First-principles data

At the transition-state theory on rev-vdW-DF2//r2SCAN+rVV10 level, the reaction [C2H5S]* + MoCl5 → Cl* + [C2H5S]MoCl4* at a full inhibitor layer of diethyl sulfide (bound by Et2S → C2H5S* + C2H5*; 2.2 per nm²) on TiN (100), bare (1.78 nm² supercell, gas pressure 10 Pa) (remark: not checked against measurements; from a constrained structure, not a true saddle; no saddle was found; with estimated vibrations) shows a log10(forward TOF / s⁻¹) at 400 °C, without the back reaction of 4.1.
At the transition-state theory on optB88-vdW//r2SCAN+rVV10 level, the reaction Hf(MeCp)2Me2 → Hf(MeCp)2Me* + Me* (Hf(MeCp)2Me2 = dimethylbis(methylcyclopentadienyl)hafnium) on amorphous RuO2 film on Ru(0001) bearing 3.8 OH/nm² (model of the native oxide on Ru) (1.57 nm² supercell, gas pressure 10 Pa) (remark: r2SCAN+rVV10 missed its lab check on sticking probabilities; its electronic state is in doubt; no saddle was found; one patch of a glass that a learned potential made) shows a log10(forward TOF / s⁻¹) at 250 °C, without the back reaction of 4.1.
According to transition-state theory on optB88-vdW//r2SCAN+rVV10, the reaction Ru(dmbd)(CO)2* + H2 → RuH(dmbd)(CO)2* + H* (with that H on an atom that held the fragment) on amorphous MoO3 with 4.1 OH per nm² (a model of molybdenum's native oxide), carrying the product of Ru(dmbd)(CO)3 → Ru(dmbd)(CO)2* + CO (1.46 nm² supercell, gas pressure 10 Pa) (remark: not checked against measurements; a structure isn't fully relaxed; from a constrained structure, not a true saddle; its electronic state is in doubt; one patch of a glass that a learned potential made; the adsorbed and transition states count from slightly different forms of the surface; the precursor's own reaction is doubtful; the reference surface relaxed to a lower form; with estimated vibrations) has a log10(forward TOF / s⁻¹) at 250 °C, without the back reaction of -4.7.
According to transition-state theory on optB88-vdW//r2SCAN+rVV10, the reaction C12H28NSi* → CH2* + C11H26NSi* at a full inhibitor layer of (dimethylamino)dimethyl(octyl)silane (bound by SiMe2(nOct)(NMe2) → SiC12H28N* + ½ H2; 1.3 per nm²) on bare copper(111) (surface cell area 1.48 nm²) (remark: r2SCAN+rVV10 missed its lab check on layers' densities and losses; counts from a higher form of the layer; no saddle was found; with estimated vibrations) has a log10(forward TOF / s⁻¹) at 250 °C, without the back reaction of -2.3.
According to transition-state theory on rev-vdW-DF2//r2SCAN+rVV10, the reaction HfCl4 → HfCl3* + Cl* at a full inhibitor layer of 1,3-dimethylimidazol-2-ylidene (bound by IMe + H* → C5H9N2*; 0.8 per nm²) on a-HfO2 with an OH site density of 6.7 sites/nm² (1.19 nm² supercell, gas pressure 10 Pa) (remark: not checked against measurements; from a constrained structure, not a true saddle; no saddle was found; one patch of a glass that a learned potential made; with estimated vibrations) has a log10(forward TOF / s⁻¹) at 250 °C, without the back reaction of 4.1.
According to transition-state theory on optB88-vdW//r2SCAN+rVV10, the reaction Mo(CO)6 → Mo(CO)5* + CO* at a full inhibitor layer of acetic acid (bound by AcOH → C2H3O* + O* + ½ H2; 3.9 per nm²), less one molecule per cell, on bare molybdenum(110) (1.54 nm² supercell, gas pressure 10 Pa) (remark: not checked against measurements; from a constrained structure, not a true saddle; no saddle was found; with estimated vibrations) has a log10(forward TOF / s⁻¹) at 250 °C, without the back reaction of 4.2.
At the transition-state theory on optB88-vdW//r2SCAN+rVV10 level, the reaction Ru(tmm)(CO)3 → Ru(tmm)(CO)2* + CO* (Ru(tmm)(CO)3 = tricarbonyl(trimethylenemethane)ruthenium) at a full inhibitor layer of trimethoxy(propyl)silane (bound by Si(nPr)(OMe)3 → SiC6H15O3* + ½ H2; 1.4 per nm²) on bare Co(0001) (1.47 nm² cell, gas at 10 Pa) (remark: not checked against measurements; from a constrained structure, not a true saddle; the inhibitors move aside, over an unknown barrier; with estimated vibrations) shows a log10(forward TOF / s⁻¹) at 250 °C, without the back reaction of 4.2.
At the transition-state theory on rev-vdW-DF2//r2SCAN+rVV10 level, the reaction HfCl4 → HfCl3* + Cl* at a full inhibitor layer of benzoic acid (bound by PhCOOH → C7H5O2* + ½ H2; 2.0 per nm²) on bare tungsten(110) (1.48 nm² supercell, gas pressure 10 Pa) (remark: not checked against measurements; from a constrained structure, not a true saddle; no saddle was found; the inhibitors move aside, over an unknown barrier; with estimated vibrations) shows a log10(forward TOF / s⁻¹) at 250 °C, without the back reaction of 3.6.